Simulation summary

At the DD-PBE0 on HSE06 geometries level, the point defect Si_C in 4H-silicon carbide (P6_3mc) (4H polytype, charge +1, spin 1/2, on the quasi-cubic site of C, about C1 symmetry) shows a total spin population on the C atoms of 0.53 electrons and a total spin population on the Si atoms of 0.47 electrons.
At the PBEsol on HSE06 geometries level, F on C's site in C (Fd-3m) (charge -1, spin 1, about C3v symmetry) shows a total spin population on the C atoms of 1.87 electrons and a total spin population on the F atoms of 0.13 electrons.
At the DD-PBE0 on HSE06 geometries level, the C_i–Ge_Si complex in silicon-I (charge +1, spin 1/2, about Cs symmetry) (remark: sensitive to the k-mesh) shows a total spin population on the C atoms of 0.46 electrons, a total spin population on the Ge atoms of 0.00 electrons and a total spin population on the Si atoms of 0.54 electrons.
According to r²SCAN on HSE06 geometries, the O_i–C_Si complex in α-quartz silica (P3_221) (charge -1, spin 1/2, about C1 symmetry) (remark: this charge is never the stable one) has a total spin population on the C atoms of 0.00 electrons, a total spin population on the O atoms of 1.02 electrons and a total spin population on the Si atoms of -0.02 electrons.